Calculated properties

crystal; case; functional; remark; log10 of the uptake rate on Ru(0001) over that on chlorinated cristobalite (150 °C); log10 of the uptake rate on Ru(0001) over that on chlorinated cristobalite (250 °C); log10 of the uptake rate on Ru(0001) over that on chlorinated cristobalite (350 °C)
bare Ru(0001) versus α-cristobalite SiO2(101) with 4.9 Cl per nm²; "initial uptake of tricarbonyl(trimethylenemethane)ruthenium after the inhibitor aniline (100 Pa; a full layer wherever it stays), precursor at 10 Pa"; transition-state theory on optB88-vdW//r²SCAN+rVV10 (no better than guessing on published processes); "r2SCAN+rVV10 missed its lab check on sticking probabilities; first steps on ideal surfaces, not a film's selectivity; this approach missed its lab check on selectivity; uptake on Ru(0001) may be too high"; 17.6; 14.8; 12.9